- tetragonal CsPt$_2$P$_2$ (I4/mmm): r2SCAN+rVV10 magnetic moment 0.0 μB per atom